Bi$_2$MnLa$_6$ (P$\bar{6}$2m, no. 189) | r2SCAN+rVV10 | states at Fermi level with spin-orbit coupling: 0.66 per eV per atom
VFeSb (P-3m1) | DFT (r2SCAN) | states at Fermi level with spin-orbit coupling: 0.28 per eV per atom
AgBa$_4$SbI$_2$ (P2/m, no. 10) | r2SCAN+rVV10 | states at Fermi level with spin-orbit coupling: 0.54 per eV per atom
CoBiSe (Pmn2$_1$, no. 31) | DFT (r2SCAN) | states at Fermi level with spin-orbit coupling: 0.18 per eV per atom
ReY$_3$C$_3$ (Cmcm, no. 63) | DFT (r2SCAN) | states at Fermi level with spin-orbit coupling: 0.31 per eV per atom
PbNbS2 (P63/mmc) | DFT (r2SCAN) | states at Fermi level with spin-orbit coupling: 0.39 per eV per atom
CaIrBO5 (P-1) | DFT (r2SCAN) | states at Fermi level with spin-orbit coupling: 0.18 per eV per atom
IrCs$_2$I$_2$Cl$_4$ (I4/mmm, no. 139) | r2SCAN+rVV10 | states at Fermi level with spin-orbit coupling: 0.16 per eV per atom